* ligand-exchange pathway from RhCl₃ + SiH₂I₂ to RhCl₂I + SiH₂ClI in the gas phase: ωB97M-V//ωB97X-D3(BJ) Eckart tunneling factor at the highest transition state (100 °C, singlet path) 1, Eckart tunneling factor at the highest transition state (200 °C, singlet path) 1, Eckart tunneling factor at the highest transition state (300 °C, singlet path) 1, Eckart tunneling factor at the highest transition state (400 °C, singlet path) 1
* GaN (wurtzite), Mg content 12.5% and Sn content 12.5% of cation sites, zero external stress, random alloy modelled by one Ga₃₆Mg₆Sn₆N₄₈ SQS: LDA (remark: not checked against measurements) longitudinal sound speed along c at open circuit 7.57 km/s
* substitutional S on an Mo site at the coincidence interface between tetragonal MoSi₂(110) and O-terminated α-quartz SiO₂(0001), 1.59 nm² of interface per solute atom, surface cell ratio 9:7, relative rotation 19°, residual SiO₂ strain 4.4% / 4%: RPBE (remark: not checked against measurements; an idealized interface, with no sites tried inside the SiO2; the partner has distorted) segregation energy from a substitutional site in bulk MoSi2 (negative if bound) (most stable site) -5.95 eV
* clean GaAs(110) surface after addition of 8.9 Cl/nm², recoil ejection of GaCl3 from the surface, individual trajectory after a 0.6829 eV surface-normal kick toward the vacuum on GaCl₃ as a whole, linked to the slab by 1 Ga–Cl bond, its Ga located 1.78 Å below the uppermost atom, 1.35 nm² cell at 0 K: r2SCAN molecular dynamics rise of the GaCl3 (at 60.88 fs) 0.510 Å, rise of the GaCl3 (at 136.79 fs) 1.02 Å, rise of the GaCl3 (at 226.1 fs) 1.51 Å, rise of the GaCl3 (at 333.27 fs) 2.00 Å, rise of the GaCl3 (at 471.7 fs) 2.51 Å